Simulation summary

Crystal  Space group  System  Theory  Result
calcium metagermanate perovskite  No. 62  $\mathrm{Cu_{Ca}}$ defect, 1 in 8  r2SCAN+D3(BJ)-ATM  net spin magnetisation per cell 1 μB; largest on-site spin moment 0.673 μB
rhombohedral PdRhSe$_{3}$  No. 148  $\mathrm{Nb_{Rh}}$ defect, 1 in 6  r2SCAN-L  electronic density of states near the Fermi level (within about 0.4 eV) 0.570 states/eV per atom
BeZn3S4  P-43m  -  PBEsol  ΔH$_{f}$ -0.9 eV/atom
tetragonal La$_{2}$Pt$_{4}$Zn$_{3}$Al  No. 115  neutral $\mathrm{V_{Zn}}$ defect (5-fold site), 30-atom cell, from the pure elements  PBEsol  ΔE$_{f}$ 1.2 eV